Simulation summary

At the r²SCAN level, B19 MoPt (remark: not checked against measurements) shows a Mo s-orbital share of the PDOS at E_F of 1 %, a Mo-p fraction of the projected DOS at the Fermi energy of 2 %, a PDOS_Mo-d(E_F)/ΣPDOS(E_F) of 60 %, a Pt s-orbital share of the PDOS at E_F of 1 %, a Pt-p fraction of the projected DOS at the Fermi energy of 2 % and a PDOS_Pt-d(E_F)/ΣPDOS(E_F) of 33 %. According to ωB97X-D3(BJ), gaseous IrF2Cl⁺ (quartet, cation of: chlorodifluoroiridium) (remark: a ground state's spin is unsure) has a r(Ir-F) (center to ligand) of 1.809 Å, an internuclear separation R(Ir–Cl) of 2.098 Å, an angle between the Ir–Cl and Ir–F bonds of 100 ° and an angle F-Ir-F of 160 °. At the GGA-PBEsol level, rutile TiO2 with 4 Al for Ti and 4 Sb for Ti in 8 formula units (lowest arrangement found, stress-free, space group P-421m, the ideal rutile cell's axes a ≤ b) (remark: the same calculation in r2SCAN+rVV10 missed its lab check; undoped rutile TiO2 comes out much too soft) shows a polar soft-mode frequency ω_SM along a of 239 1/cm, a frequency of the soft mode polarized along b of 239 1/cm, a frequency of the soft mode polarized along c of 507 1/cm, a relative weight of the soft mode in the phonon part of the permittivity (E ∥ a) of 0.13, a Δε_soft/ε_ion along b of 0.13 and a relative contribution of the soft mode to the lattice dielectric constant along c of 0.89. At the RPBE//rev-vdW-DF2 level, the dissociation of adsorbed MoOBr3 into adsorbed MoOBr2 and Br on Mo/Si-terminated tetragonal MoSi2(110) shows an activation barrier relative to the adsorbed reactant of 0.18 eV. At the B2GP-PLYP-D3(BJ)//ωB97X-D3(BJ) level, the gas-phase DEA pathway from Sb(SiH3)2 to the fragment anion SiH3⁻ and its neutral counterpart Sb(SiH3) (remark: not checked against measurements) shows a thermochemical threshold E_th(0 K) of 1.12 eV. At the transition-state theory on rev-vdW-DF2//r²SCAN+rVV10 level, the reaction O-H* + Hf(NEtMe)4 → O-Hf(NEtMe)3* + HNEtMe (Hf(NEtMe)4 = tetrakis(ethylmethylamido)hafnium) at a full inhibitor layer of trimethoxy(propyl)silane (bound by Si(nPr)(OMe)3 + H* → SiC5H13O2* + CH4O; 2.8 per nm²), less one molecule per cell, on amorphous SiO2 with 4.1 OH per nm² (1.45 nm² cell, gas at 10 Pa) (remark: not checked against measurements; crowded by its periodic images; from a constrained structure, not a true saddle; one patch of a glass that a learned potential made; the slab has a lower form; with estimated vibrations) shows a lg(r_net / s⁻¹) per site, competing pathways excluded, T = 150 °C of 0.1, a lg(r_net / s⁻¹) per site, competing pathways excluded, T = 250 °C of -1.5 and a lg(r_net / s⁻¹) per site, competing pathways excluded, T = 350 °C of -2.5. According to PBEsol + Landauer transport, the bcc Mo(110) / about 14 Å of melt-quenched MoO2 / bcc Mo(110) junction (the lowest in energy of 3 small samples, listed from the bottom up, close-packed rows parallel) (remark: the same calculation in r2SCAN missed its lab check on sharp joins of pure metals; a learned potential made the glass; its magnetic state is unsure) has a spin-up specific resistance of 21.0 fΩ m² and a spin-down channel area-specific resistance of 33.3 fΩ m². At the GGA-PBEsol level, the band of the bend of SiH bonded to three Si (mixed with the rock of BH2 bonded to Ge and Si; the lower in wavenumber of 2 such; one mode per cell) at the reacting site after the step BH3(g) + H* → BH2* + H2(g) (at a surface Ge atom next to Si) on H-passivated Si(001)-2×1 (2.4 nm² cell) (remark: the product may have lower forms) shows a band position (harmonic approximation) of 574 1/cm. At the RPBE level, Al self-interstitial diffusion along the Σ5(310)[001] symmetric tilt grain boundary of CsCl-type RuAl (remark: not checked against measurements; may depend on the cell's width; the defect's lowest form includes an antisite, and might come apart; a path might leave an antisite behind) shows a minimum migration barrier over directions, relative to the bulk value of 1.38 eV and a migration barrier in the easiest direction minus the bulk's, plus the segregation energy of -2.66 eV. According to one-shot HSE06 on r²SCAN+rVV10 orbitals and geometries, a freestanding ZnO thin film with (11-20) orientation and 10 cation layers derived from the wurtzite structure (P63mc) (with 1 NH3 taken up on each face per 29 Å² cell) (remark: not checked against measurements; sensitive to the arrangement of H) has an ionisation energy minus that of the adsorbate-free film (taken from the bulk valence band edge, mean of both sides) of -1.94 eV. At the r²SCAN+rVV10 level, the reaction C2F3O2* + H* → CF3COOH at a full inhibitor layer of CF3COOH (bound by CF3COOH + OH* → C2O2F3* + H2O; 4.2 per nm²) on a-HfO2 with an OH site density of 6.7 sites/nm² (1.19 nm² cell) (remark: this method missed its lab check on layers' densities and losses; one patch of a glass that a learned potential made) shows an activation energy of 1.66 eV and a ΔE_r (gaseous product desorbed) of 1.73 eV. According to HSE06 on r²SCAN geometries, a Ga atom (bonded to 4 O; to 5 O without the defect; 3.55 Å from the defect) at an O vacancy holding two H (charge +2; as one H on metal and a hydroxyl; the missing O was bonded to 2 Ga and 1 Zn; nearest metals Ga at 1.8 Å, Ga at 1.9 Å, Zn at 2.1 Å, Ga at 2.5 Å and Ga at 3.7 Å) in amorphous In-Ga-Zn-O (In:Ga:Zn = 2:1:1) (remark: such values missed their lab check; a learned potential made the glass) has a ⁷¹Ga quadrupolar coupling constant C_Q of 21.0 MHz. According to PW6B95-D3(BJ)//ωB97X-D3(BJ), the exit-channel complex of the gas-phase Al(CH3)2Cl + Si2H6 → Al(SiH3)(CH3)2 + SiH3Cl silylation (singlet) (remark: not checked against measurements) has a H − H(separated reactants) at 298 K of 49.6 kJ mol⁻¹. According to transition-state theory on r²SCAN+rVV10, a single Ru adatom on the Mo(110) surface whose outermost layer is one-quarter Ge (remark: not checked against measurements; the added element's arrangement is assumed) has a single-path hopping rate in the most favorable direction at 25 °C of 1.7 s⁻¹, a single-path hopping rate in the most favorable direction at 100 °C of 430 s⁻¹, a single-path hopping rate in the most favorable direction at 250 °C of 240000 s⁻¹ and a single-path hopping rate in the most favorable direction at 400 °C of 7.9e+06 s⁻¹. At the LAK on r²SCAN geometries level, an In atom (bonded to 5 O; to 6 O without the defect; 3.96 Å from the defect) at an O vacancy holding one H (charge -1; as H on metal; the missing O was bonded to 2 In and 1 Ga; nearest metals Zn at 1.7 Å, In at 2.0 Å, In at 2.5 Å, Zn at 3.0 Å and Ga at 3.5 Å) in amorphous InGaZnO4 (cooled at 270 K/ps) (remark: such values missed their lab check, which had only other elements; a learned potential made the glass; it may ionize in a larger cell; metals trap two of the electrons, and in HSE06 such forms are almost never as stable as charge +1) shows a ¹¹⁵In NMR quadrupolar coupling parameter C_Q of -111 MHz. According to r²SCAN, interstitial F in amorphous In-Zn oxide (In:Zn = 1:2) (charge -1, as a fluoride ion, with F bonded to Zn at 1.98 Å, Zn at 2.03 Å, In at 2.22 Å) (remark: a learned potential made the glass) has a highest harmonic vibrational frequency of the defect atoms (host fixed) of 433 1/cm and a q_Bader of that F of -0.79 e. According to r²SCAN+rVV10, the reaction Ti-O + H2 → Ti-H + H-O of one molecule with one Ti-O bond in amorphous-phase TiO2 (at one 1.92 Å bond picked as typical, with the attacked Ti bonded to 6 O, and the leaving O to 3 Ti at angles of 97° and 155° to the bond) (remark: a learned potential made the glass; other bonds change too; reducing the cations instead may be far more favourable; the attacked bond doesn't fully break) has a change in zero-point energy from the isolated gas molecule and empty glass to the transition state of 0.21 eV. At the transition-state theory on RPBE level, a single Co adatom on one layer of pseudomorphic Ru on Ta(110) (remark: not checked against measurements; it's partly embedded in the top layer; functionals disagree on its spin; the clean slab's structure differs between functionals; the added element's arrangement is assumed; the prefactor is assumed, and may be tenfold off) shows a single-path hopping rate in the most favorable direction at 25 °C of 12000 s⁻¹, a single-path hopping rate in the most favorable direction at 100 °C of 860000 s⁻¹, a single-path hopping rate in the most favorable direction at 250 °C of 1.2e+08 s⁻¹ and a single-path hopping rate in the most favorable direction at 400 °C of 2e+09 s⁻¹. At the optB88-vdW//PBE0-D3(BJ) level, the gas-phase reaction vtms → Si(CH2)(CH3)2 + C2H4 (vtms: vinyltrimethylsilane, SiC5H12) (remark: not checked against measurements) shows a ΔH_298K of reaction of 206.5 kJ mol⁻¹. At the r²SCAN level, F on O's site in a stack of orthorhombic Hf0.5Zr0.5O2 between W(001) electrodes with 6.0 more O per nm² (1.9 Å from the electrode's outer plane at interface 2, at a site bonded to 1 Hf + 2 W, 7.5×10¹³ per cm²) (remark: one site in one model; only its sign was checked against measurements) shows a shift in electron barrier height (positive if the EWF increases) of -0.04 eV. According to ωB97M-V/C-PCM//B3LYP-D4, HCl + SiF2(SiH3)2 → SiF2Cl(SiH3) + SiH4 (in water) (undissociated molecules at 1 mol/L in pure water, no explicit solvent) (remark: checked against only a few measurements) has a Δ_rG(25 °C) of -114.1 kJ mol⁻¹. According to r²SCAN, an O atom (bonded to 2 In, 1 Ga and 1 Zn; to 1 In, 1 Ga and 1 Zn without the defect; 3.69 Å from the defect) at an O vacancy (charge +2; the missing O was bonded to 1 In, 1 Ga and 2 Zn; nearest metals Zn at 2.4 Å, Zn at 2.4 Å, Ga at 2.6 Å, Zn at 3.3 Å and Ga at 3.4 Å) in amorphous In-Ga-Zn oxide (In:Ga:Zn = 1:1:2) (remark: such values missed their lab check; a learned potential made the glass; includes a lasting rearrangement of the glass) has a nuclear quadrupole coupling constant C_Q of ¹⁷O of -2.00 MHz and a quadrupolar asymmetry parameter η_Q of 0.37. According to optB88-vdW//rev-vdW-DF2, the reaction C2H6(a) → C2H5(a) + H(a) on δ-Ni2Si(100), Ni termination, b < a < c axis convention (remark: not checked against measurements) has an energy of reaction with all species adsorbed separately of 0.36 eV. At the HSE06 level, O interstitial in amorphous In-Ga-Zn-O (In:Ga:Zn = 1:3:2) (at a site where it rests at charge 0 as a peroxide ion, with O bonded to Zn at 1.98 Å, Zn at 2.07 Å, and O bonded to Ga at 1.85 Å, Ga at 2.13 Å, Fermi level at the conduction band minimum, against ½O2) (remark: a learned potential made the glass; not checked against measurements, and a related check on crystals missed; one site in one model) shows a formation energy in charge state 0 of 0.99 eV. At the RPBE//rev-vdW-DF2 level, the dissociation of adsorbed CH3NHCHCH2 into adsorbed CH3NHCCH2 and H on Ni(111) shows an activation barrier relative to the adsorbed reactant of 0.75 eV and a transition-state energy referenced to the vapor-phase reactant of 0.46 eV. According to rev-vdW-DF2, TiCpCl2 adsorbed on Si-terminated C54-TiSi2(111) has a total net Bader charge summed over the adsorbate atoms of -0.03 e, a work function change upon adsorption at one adsorbate per 1.36 nm² of -0.31 eV and a wavenumber of the stiffest harmonic adsorbate mode of 3165 1/cm. At the transition-state theory on r²SCAN+rVV10 (no better than guessing on published processes) level, the initial uptake of HfCl4 after the inhibitor acetylacetone (enol) (100 Pa; a full layer wherever it stays) on bare Cu(111) versus β-Si3N4(0001) with 6.0 OH and 6.0 NH per nm² (precursor at 10 Pa) (remark: this method missed its lab check on sticking probabilities; first steps on ideal surfaces, not a film's selectivity; the limits are for a further step that takes 1 s or no time; the slab has a lower form; this approach missed its lab check on selectivity; uptake on Cu(111) may be too high; uptake on hydroxylated Si3N4 may be too low) shows a lower limit of lg of the ratio of uptake rates, Cu(111) over hydroxylated Si3N4, at 150 °C of 0.0, a lower limit of lg of the ratio of uptake rates, Cu(111) over hydroxylated Si3N4, at 250 °C of 0.0, an upper bound on log₁₀(r_Cu(111)/r_Si3N4) for hydroxylated Si3N4 at 150 °C of 6.8 and an upper bound on log₁₀(r_Cu(111)/r_Si3N4) for hydroxylated Si3N4 at 250 °C of 6.5. According to RPBE//rev-vdW-DF2, the elementary step COOH* → CO* + OH* on Al-terminated γ-phase TiAl(110) has an activation barrier relative to the adsorbed reactant of 0.01 eV. According to transition-state theory on HSE06-D3(BJ)//r²SCAN+rVV10, H2 adsorbed on β-Si3N4(0001) with 6.0 OH and 6.0 NH per nm², carrying the product of Ru(dmbd)(CO)3 → Ru(dmbd)(CO)2* + CO (1.50 nm² cell) (remark: not checked against measurements; the slab has a lower form) has an Arrhenius parameter E_a of molecular desorption at 250 °C of 0.00 eV, a log10(k_des/s⁻¹) for molecular desorption at 150 °C of 12.7, a log10(k_des/s⁻¹) for molecular desorption at 250 °C of 12.7, a log10(k_des/s⁻¹) for molecular desorption at 350 °C of 12.7 and a log10(k_des/s⁻¹) for molecular desorption at 450 °C of 12.7. According to r²SCAN+rVV10, an unsupported (100) nanosheet comprising 6 cationic layers of orthorhombic Pca21-ZrO2 (polar axis c, with 1 × (O replaced by 2 F) on each face per 26 Å² cell) (remark: not checked against measurements) has a mean nearest-neighbor cation–anion distance in cation layer 1 from the surface (two-face average) of 2.094 Å, a mean nearest-neighbor cation–anion distance in cation layer 2 from the surface (two-face average) of 2.141 Å and a mean nearest-neighbor cation–anion distance in cation layer 3 from the surface (two-face average) of 2.145 Å. At the rev-vdW-DF2 on r²SCAN+rVV10 geometries level, the reaction Si-O + H2O → Si-OH + H-O of one molecule with one Si-O bond in Si44O66 model of amorphous SiOₓ with x = 1.5 (at the bond with the lowest transition state found) (remark: barely checked against measurements; the glass is a bond-switching model; probably about 0.2 eV too low, to judge by coupled cluster on molecules) shows an activation energy E_a from the lowest-energy pre-reaction state at the bond of 0.75 eV. According to ωB97M-V//ωB97X-D3(BJ), the reaction IrH(PF3)2(g) → Ir(PF3)2(g) + H(g) (remark: not checked against measurements) has a D_0 of 3.25 eV.